First-principles data

At the r²SCAN+rVV10 level, I4/mcm Ba3SiO5(001) on I4/mmm Ba4Sb2O(001) shows a work of separation of 0.75 J/m², a shortest distance across of 2.38 Å and an interface dipole of -2.20 eV.
At the r²SCAN+rVV10 level, La2SiO5(100) deposited on LuNbO4(010) shows a work of separation of 0.97 J/m², a shortest distance across of 2.28 Å and an interface dipole of -1.93 eV.